First-principles data

compound & space group & theory & remark & mixing energy relative to MoW6Al and NbW6Al in the R-3m structure [meV/atom] \\
\hline
NbMoW12Al2 & #12 & MS-B86bl & doubtful: it includes the strain energy of another functional's geometry & -0.301 \\